First-principles data

rhombohedral InGaAl2O6 in #146 by DFT (PBE) (remark: without LO-TO splitting) -> highest optical phonon frequency at Γ 659 1/cm